Computed values

According to r2SCAN+rVV10//rev-vdW-DF2, the reaction Co(C₂H₅)Cl* + H* → CoCl* + C₂H₆* on the Al/Co-terminated CoAl(110) surface (remark: the same calculation in rev-vdW-DF2 missed its lab check; the energy of spin polarization is rev-vdW-DF2's; the program warned about an electronic state; only an estimate, as no saddle converged; the slab's lower magnetic state isn't used) has an activation barrier from the separately adsorbed reactants of 0.47 eV.

According to hybrid DFT (HSE06), an N dangling bond (backed by two Si) near the interface of SiO2 on Si3N4 (model 2) (0.9 Å into the amorphous Si3N4 from interface 2) (remark: one site in one model; shallow levels aren't counted) has a stable charge with the Fermi level at the VBM of amorphous Si3N4 of 0.00 e and a stable charge with the Fermi level at the CBM of amorphous Si3N4 of -1 e.

According to PBEsol at r2SCAN's lattice, N on O's site next to a vacancy of In in InGaZnO4 (P2/m) (Ga and Zn ordered in rows, charge +2, C1 symmetry, local vibrational mode: the highest of 3) (remark: its lab check passed, but had no case like this) has a harmonic wavenumber of 1247 cm-1.

According to ωB97M-V without VV10//ωB97X-D3(BJ), gaseous Ir(acac)(cod) (name: (acetylacetonato)(1,5-cyclooctadiene)iridium) (remark: not checked against measurements) has a mean static electronic polarizability of 29.2 Å³.

At the transition-state theory on r2SCAN+rVV10 level, the reaction [C2H3O2]* + Ru(C6H6)(chd) → [C2H3O2]Ru(C6H6)* + chd (Ru(C6H6)(chd) = (benzene)(1,3-cyclohexadiene)ruthenium) at a full inhibitor layer of acetic acid (bound by AcOH → C2H3O2* + ½ H2; 7.6 per nm²) on bare Ru(0001) (1.57 nm² cell, gas at 10 Pa) (remark: not checked against measurements; from a constrained structure, not a true saddle; the true top may be higher; with estimated vibrations) shows a log10 of the net rate per site in s⁻¹, ignoring competing reactions (150 °C) of -33.0, a log10 of the net rate per site in s⁻¹, ignoring competing reactions (250 °C) of -26.5 and a log10 of the net rate per site in s⁻¹, ignoring competing reactions (350 °C) of -22.2.

According to a collision-limit estimate on ωB97M(2)//PBE0-D3(BJ), the gas-phase reaction MnCp2 → MnCp + Cp (remark: not checked against measurements; a ground state's spin is unsure) has a log10 of an upper bound on the high-pressure rate constant in s⁻¹ (200 °C) of -14.4, a log10 of an upper bound on the high-pressure rate constant in s⁻¹ (300 °C) of -8.7 and a log10 of an upper bound on the high-pressure rate constant in s⁻¹ (400 °C) of -4.7.

At the PBEsol on HSE06 geometries level, the V_Al–B_Al center in AlN (charge 0, spin 3/2, about C1 symmetry, nucleus: Al with 4 N at 1.86 to 1.93 Å, 3.57 Å from the atom with the most spin) (remark: the isotropic part lacks core polarization) shows an isotropic ²⁷Al hyperfine coupling a of -7.30 MHz and an axial ²⁷Al hyperfine coupling b (A∥ = a + 2b) of 0.35 MHz.

At the harmonic transition-state theory on r2SCAN+rVV10//rev-vdW-DF2 level, the reaction NiCl2* + H* → NiCl* + HCl* on Ni-terminated δ-Ni2Si(100) (axes b < a < c) (remark: the same calculation in rev-vdW-DF2 missed its lab check on barriers; the saddle has no imaginary mode on a rigid slab) shows a log10 of the forward rate constant in s⁻¹ (200 °C, per site at unit coverages) of 0.3, a log10 of the forward rate constant in s⁻¹ (300 °C, per site at unit coverages) of 2.6, a log10 of the forward rate constant in s⁻¹ (400 °C, per site at unit coverages) of 4.2 and a log10 of the backward rate constant in s⁻¹ (300 °C, per site at unit coverages) of 9.7.

At the RPBE//rev-vdW-DF2 level, the reaction Mo((CH3)3CN)(N(CH3)2)2* → Mo((CH3)3CN)(N(CH3)2)* + N(CH3)2* on Mo(110) (remark: this method puts whole depositions too far uphill) shows a reaction energy (each species adsorbed separately) of -0.21 eV.

At the DFT (r2SCAN) level, an In atom (bonded to 5 O; to 6 O without the defect; 3.77 Å from the defect) at interstitial H (charge -1; as H on metal; nearest metals Zn at 1.6 Å, Zn at 1.7 Å, Zn at 2.9 Å, Ga at 3.2 Å and In at 3.5 Å) in amorphous indium gallium zinc oxide with an atomic ratio of In:Ga:Zn = 1:1:4 (remark: such values missed their lab check, which had only other elements; a learned potential made the glass; usually not the lowest form at this charge; includes a lasting rearrangement of the glass) shows a quadrupole coupling C_Q of ¹¹⁵In of -211 MHz and a field-gradient asymmetry η of 0.49.

According to HSE06-D3//r2SCAN+rVV10, AlCl3 adsorbed on β-Si3N4(0001) with 6.0 OH and 6.0 NH per nm² (coverage 0.67 per nm², intact) (remark: not checked against measurements; the surface is metastable, as it has a lower form; a bond of the surface opens) has an adsorption energy (against half a free Al2Cl6 molecule) of -1.59 eV.

According to a collision-limit estimate on CCSD(T)//PBE0-D3(BJ), the gas-phase reaction CoCp(chd) → CoCp + chd (chd: 1,3-cyclohexadiene) (remark: not checked against measurements; a large T1 diagnostic; the program warned about an electronic state) has a log10 of an upper bound on the high-pressure rate constant in s⁻¹ (200 °C) of -16.5, a log10 of an upper bound on the high-pressure rate constant in s⁻¹ (300 °C) of -10.2 and a log10 of an upper bound on the high-pressure rate constant in s⁻¹ (400 °C) of -5.7.

At the RPBE ΔSCF on r2SCAN+rVV10 geometries level, an O atom (bonded to H, and to Ti of the surface) of intact adsorbed OH on TiSi₂(001) (Strukturbericht C54, clean surface) (surface concentration Γ = 0.64 nm⁻²) (remark: its lab check passed, but had no case like this; the thin slab distorts; the surface is metastable, as it has a lower form) shows a core-level O 1s binding energy (from the Fermi level, calibrated to one measured line) of 530.92 eV.

At the optB88-vdW//rev-vdW-DF2 level, Al(N(CH₃)₂)2(Cp)* → Al(N(CH₃)₂)(Cp)* + N(CH₃)₂* on the Al/Rh-terminated RhAl(110) surface (remark: this method puts whole depositions too far uphill) shows a reaction energy (each species adsorbed separately) of -0.18 eV.

At the r2SCAN+rVV10 level, the reaction Ru(tmm)(CO)3 → Ru(tmm)(CO)2* + CO (Ru(tmm)(CO)3 = tricarbonyl(trimethylenemethane)ruthenium) at a full inhibitor layer of CF3COOH (bound by CF3COOH + OH* → C2O2F3* + H2O; 3.4 per nm²), less one molecule per cell, on a-SiO₂ with a surface OH coverage of 4.1 per nm² (surface cell area 1.45 nm²) (remark: not checked against measurements; one patch of a glass that a learned potential made; the slab has a lower form) shows a reaction energy (from the separated reactants to the adsorbed products) of 1.08 eV and a reaction energy (from the separated reactants to the separated products) of 1.24 eV.

According to HSE06 on r2SCAN geometries, an In atom (bonded to 6 O and 1 H; to 6 O without the defect; 2.05 Å from the defect) at an O vacancy holding one H (charge +1; as H on metal; the missing O was bonded to 4 In; nearest metals In at 2.1 Å, In at 2.2 Å, In at 2.3 Å, In at 2.6 Å and In at 3.5 Å) in amorphous indium gallium zinc oxide with an atomic ratio of In:Ga:Zn = 10:1:1 (remark: such values missed their lab check, which had only other elements; a learned potential made the glass) has a quadrupole coupling C_Q of ¹¹⁵In of -230 MHz.

According to hybrid DFT (HSE06), interstitial H near the interface of HfO₂/SiO₂ on Si(110) (1.7 Å into the amorphous HfO2 from interface 3, the second interface of SiO2 with HfO2, bonded to 1 O at charge +1, bonded to 2 Hf at charge -1) (remark: one site in one model; one charge is only metastable; this method missed its lab check) has a transition level above valence band of Si (+1/-1) of 1.46 eV, a transition level below conduction band of Si (+1/-1) of -0.34 eV, a transition level above valence band of amorphous HfO2 (+1/-1) of 4.10 eV, a transition level below conduction band of amorphous HfO2 (+1/-1) of 1.46 eV, a transition level above valence band of amorphous SiO2 (+1/-1) of 4.70 eV and a transition level below conduction band of amorphous SiO2 (+1/-1) of 2.77 eV.

According to LC-ωPBE-D3(BJ)/SMD//B3LYP-D4, hydrolytic cleavage of the silicon–carbon bond of the low-k organosilicate model compound SiF₃-CH₃ by H₃O⁺ in aqueous acid (3 extra explicit H2O, [etchant] = 1 M, associative pathway) (remark: this method missed its lab check; the change with temperature is unreliable; probably too high, as the hydronium must stay beside the bond) has a log10 of the Eyring rate per bond in s⁻¹ (80 °C, 1 mol/L of etchant) of -15.8 and a log10 of the Eyring rate per bond in s⁻¹ (160 °C, 1 mol/L of etchant) of -12.5.

At the r2SCAN+rVV10//rev-vdW-DF2 level, solid Hf(C5Me5)(C9H13N2)(Me)2 (C9H13N2 has SMILES CC(C)(C)N=Cc1ccc[n-]1) (molecular crystal, space group P21/c, 4 formula units per primitive cell) (remark: the same calculation in rev-vdW-DF2 missed its lab check on differences between like compounds) shows a static sublimation energy (no vibrations) of 141.8 kJ/mol and a sublimation enthalpy at 298 K (estimated as the static energy minus 2RT) of 136.8 kJ/mol.

According to r2SCAN-D4/SMD//B3LYP-D4, Si-N bond breaking by H2O (NH₃-assisted, aqueous, Si3N4 cluster model Si(NH₂)₂F-NHSiH₃) (3 extra explicit H2O, [etchant] = 1 M, associative pathway) (remark: this method missed its lab check; probably overstates the barrier, as another protonated group would leave first; another path, with a much lower barrier, may be taken instead; ωB97M-V's Si-N barriers are far below those from measured etch rates) has a Gibbs energy barrier at 25 °C (largest rise from the reactants or any minimum reached first) of 45.8 kJ/mol and a log10 of the Eyring rate per bond in s⁻¹ (25 °C, 1 mol/L of etchant) of 4.8.

According to r2SCAN ΔSCF, the Si_Al–N_O center in sapphire (Al₂O₃) (charge 0, atom: Si with 1 N at 1.72 Å and 5 O at 1.79 to 1.97 Å, part of the defect) (remark: such values missed their lab check; the frozen core may make Si's shifts 10 to 20% too large) has a core-level Si 2p binding-energy shift (relative to Si on Al's site at charge +1) of -1.14 eV, an initial-state part of the Si 2p shift (relative to Si on Al's site at charge +1) of -1.04 eV and a final-state (screening) part of the Si 2p shift (relative to Si on Al's site at charge +1) of -0.10 eV.

At the PBEsol ΔSCF on r2SCAN geometries level, the Fᵢ–P_Ge center in Ge (at the measured lattice, charge 0, atom: F with 4 Ge at 2.06 to 2.52 Å, part of the defect) (remark: such values missed their lab check, which had only other elements; one k-point can split like atoms by about 0.3 eV) shows a core-level F 1s binding-energy shift (relative to interstitial F at charge -1) of 0.77 eV.

At the ωB97X-D3(BJ) level, the transition structure for PtH₂Cl₂(CO)₂ formation from PtCl₂(CO)₂ and H₂ by gas-phase oxidative addition (singlet PES) shows a H-H distance (breaking bond) of 0.99 Å, a H-H Mayer bond order (breaking bond) of 0.53, a Pt-H distance (forming bond) of 1.68 Å and a Pt-H Mayer bond order (forming bond) of 0.44.

At the RPBE//r2SCAN+rVV10 level, the reaction Zr* + 2 BCl3(g) → [2 B in Zr's place, with 2 Cl adsorbed]* + ZrCl4(g) at a top Zr atom (originally bonded to 6 O) on bare monoclinic ZrO2(-111) (1.33 nm² cell) (remark: not checked against measurements) shows a reaction energy of the conversion of -3.36 eV.

According to ωB97M(2)//PBE0-D3(BJ), the gas-phase reaction [NiCl2]2 → 2 NiCl2 (remark: not checked against measurements; a ground state's spin is unsure) has a dissociation enthalpy at 298 K of 130.5 kJ/mol.

At the r2SCAN+rVV10 level, a full inhibitor layer of (tert-butyl)(dimethylamino)dimethylsilane (bound by SiMe2(tBu)(NMe2) + H* → SiC6H15* + C2H7N) on a-HfO₂ with a surface OH coverage of 6.7 per nm² (A = 1.19 nm², θ = 1.7 molecules nm⁻²) (remark: this method missed its lab check on layers' densities and losses; one patch of a glass that a learned potential made; this layer may not form) shows a mean reaction energy per molecule of -1.16 eV and a reaction energy of putting back the most weakly held molecule of -1.22 eV.

According to harmonic transition-state theory on RPBE//rev-vdW-DF2, the reaction TiF* + H* → Ti* + HF* on Al-terminated γ-TiAl(110) (remark: the saddle is only one stage's, and another may be higher; DFT didn't follow the whole path) has a log10 of the backward rate constant in s⁻¹ (300 °C, per site at unit coverages) of 12.0.

According to ωB97X-D3(BJ), gaseous PtMe3⁺ (singlet, cation of: trimethylplatinum) has a Hirshfeld charge on the Pt atom of 0.65 e and a Hirshfeld charge on each methyl ligand of 0.12 e.

At the ωB97M-V without VV10//ωB97X-D3(BJ) level, gaseous BH(NMe3) (name: hydrido(trimethylamine)boron) (remark: not checked against measurements; a ground state's spin is unsure) shows a mean static electronic polarizability of 11.7 Å³.

According to hybrid DFT (HSE06), V_Se–F_Se vacancy–substitution complex, coplanar, in isolated monolayer 2H-WSe₂ (remark: the same atoms are lower as another defect; not checked against measurements) has a binding energy (positive if they attract) (between neutral defects) of 0.15 eV.

According to transition-state theory with Eckart tunneling on ωB97M-V//ωB97X-D3(BJ), the gas-phase protolysis NbBr5 + HI → NbBr4I + HBr (remark: this method missed its lab check on rates) has a log10 of the reaction probability per collision (100 °C, high-pressure limit) of -8.1, a log10 of the reaction probability per collision (200 °C, high-pressure limit) of -7.3, a log10 of the reaction probability per collision (300 °C, high-pressure limit) of -6.7 and a log10 of the reaction probability per collision (400 °C, high-pressure limit) of -6.2.

According to harmonic transition-state theory on optB88-vdW//rev-vdW-DF2, the fragmentation of adsorbed CH₂NCH₂ into CH₂N and CH₂ adspecies on Si-terminated NiSi₂(111) (remark: the same calculation in rev-vdW-DF2 missed its lab check on barriers) has a log10 of the forward rate constant in s⁻¹ (200 °C) of 0.9, a log10 of the forward rate constant in s⁻¹ (300 °C) of 3.3, a log10 of the forward rate constant in s⁻¹ (400 °C) of 5.0 and a log10 of the backward rate constant in s⁻¹ (300 °C, per site at unit coverages) of 3.7.